Simulation summary

At the optB88-vdW//rev-vdW-DF2 level, the surface reaction MoH(CO)_ads → Mo(CO)_ads + H_ads on single-crystal Mo(110) (remark: the same calculation in rev-vdW-DF2 missed its lab check) shows an activation barrier relative to the adsorbed reactant of 0.46 eV.
At the r2SCAN+rVV10//rev-vdW-DF2 level, the reaction cyclo[C(C)CCHC(CC)CHCH]* → CCHC(CC)CHCHCC* on Ru(0001) precovered with 9.8 O per nm² (slab area 1.02 × 10⁻¹⁴ cm² per cell) (remark: the same calculation in rev-vdW-DF2 missed its lab check on clean surfaces' barriers; the layer rearranges into a higher form than its reference, and a lower one may exist) shows an activation barrier relative to the adsorbed reactant of 1.28 eV.